1. h-BN, vacancy–Si defect pair (Vac_N–Si_B), at the measured lattice, charge -1, spin 1/2, about C2 symmetry, nucleus: Si with 2 N at 1.85 to 1.86 Å and 2 B at 1.96 to 1.97 Å, part of the defect and with the most spin: HSE06 hybrid DFT (remark: the isotropic part lacks core polarization) smallest-magnitude principal value of the ²⁹Si hyperfine tensor 21.1 MHz, intermediate-magnitude principal value of the ²⁹Si hyperfine tensor 22.9 MHz, silicon-29 hyperfine interaction along the principal axis of strongest coupling -119 MHz
2. 3C-CSi, B–B defect pair (B_C–B_C), 3C polytype, charge +1, spin 1/2, about Cs symmetry, nucleus: Si with 2 C at 1.83 to 1.84 Å and 2 B at 1.98 Å, 1.98 Å from the atom with the most spin: HSE06 hybrid DFT (remark: probably depends on the cell's size; the isotropic part lacks core polarization) smallest-magnitude principal value of the ²⁹Si hyperfine tensor 6.87 MHz, intermediate-magnitude principal value of the ²⁹Si hyperfine tensor 11.8 MHz, silicon-29 hyperfine interaction along the principal axis of strongest coupling 20.9 MHz
3. diamond cubic Si [Fd-3m], Zn on Si's site next to interstitial Na, charge 0, spin 1/2, about Cs symmetry, nucleus: Si with 4 Si at 2.33 to 2.35 Å, 3.86 Å from the atom with the most spin: HSE06 hybrid DFT (remark: probably depends on the cell's size; the isotropic part lacks core polarization) smallest-magnitude principal value of the ²⁹Si hyperfine tensor -2.14 MHz, intermediate-magnitude principal value of the ²⁹Si hyperfine tensor -2.50 MHz, silicon-29 hyperfine interaction along the principal axis of strongest coupling -14.8 MHz
4. alpha-quartz O2Si, Ge–Ga defect pair (Ge_Si–Ga_Si), charge 0, spin 1/2, about C1 symmetry, nucleus: Si with 4 O at 1.60 to 1.62 Å, 3.97 Å from the atom with the most spin: HSE06 hybrid DFT (remark: HSE06, which gave the structure, may spread the hole too far; the isotropic part lacks core polarization) smallest-magnitude principal value of the ²⁹Si hyperfine tensor 1.47 MHz, intermediate-magnitude principal value of the ²⁹Si hyperfine tensor 2.59 MHz, silicon-29 hyperfine interaction along the principal axis of strongest coupling 2.80 MHz
5. zircon-type O4SiZr, H–F defect pair (H_i–F_O), charge +1, spin 1/2, about C1 symmetry, nucleus: Si with 4 O at 1.60 to 1.73 Å, 3.11 Å from the atom with the most spin: HSE06 hybrid DFT (remark: this charge is never the stable one; the isotropic part lacks core polarization) smallest-magnitude principal value of the ²⁹Si hyperfine tensor -0.99 MHz, intermediate-magnitude principal value of the ²⁹Si hyperfine tensor -1.37 MHz, silicon-29 hyperfine interaction along the principal axis of strongest coupling -2.21 MHz
6. β-N4Si3 [No. 176], Ge–Ge defect pair (Ge_Si–Ge_Si), charge -1, spin 1/2, about C1 symmetry, nucleus: Si with 4 N at 1.70 to 1.75 Å, 3.15 Å from the atom with the most spin: HSE06 hybrid DFT (remark: this charge is never the stable one; the isotropic part lacks core polarization) smallest-magnitude principal value of the ²⁹Si hyperfine tensor -19.1 MHz, intermediate-magnitude principal value of the ²⁹Si hyperfine tensor -19.1 MHz, silicon-29 hyperfine interaction along the principal axis of strongest coupling -22.3 MHz
7. θ-Al2O3 [C2/m], Si on Al's site next to Si on Al's site, charge +1, spin 1/2, on the Al site with 4 O at a mean 1.77 Å and the Al site with 4 O at a mean 1.77 Å, about Cs symmetry, nucleus: Si with 4 O at 1.67 to 1.73 Å, part of the defect and with the most spin, mean of 2 alike: HSE06 hybrid DFT (remark: this charge is never the stable one; the isotropic part lacks core polarization) smallest-magnitude principal value of the ²⁹Si hyperfine tensor -277 MHz, intermediate-magnitude principal value of the ²⁹Si hyperfine tensor -277 MHz, silicon-29 hyperfine interaction along the principal axis of strongest coupling -355 MHz
8. Si2N2O [Cmc21], vanadium (V, which isn't a vacancy) on Si's site, charge -1, spin 1, about C1 symmetry, nucleus: Si with 1 O at 1.63 Å and 3 N at 1.67 to 1.74 Å, 3.0 Å from the atom with the most spin: HSE06 hybrid DFT (remark: the isotropic part lacks core polarization) smallest-magnitude principal value of the ²⁹Si hyperfine tensor -10.1 MHz, intermediate-magnitude principal value of the ²⁹Si hyperfine tensor -10.2 MHz, silicon-29 hyperfine interaction along the principal axis of strongest coupling -12.6 MHz
9. zircon-type HfO4Si, Ti–F defect pair (Ti_Hf–F_O), charge -1, spin 1, about Cs symmetry, nucleus: Si with 4 O at 1.60 to 1.63 Å, 3.51 Å from the atom with the most spin: HSE06 hybrid DFT (remark: the isotropic part lacks core polarization) smallest-magnitude principal value of the ²⁹Si hyperfine tensor -2.65 MHz, intermediate-magnitude principal value of the ²⁹Si hyperfine tensor -3.38 MHz, silicon-29 hyperfine interaction along the principal axis of strongest coupling -4.10 MHz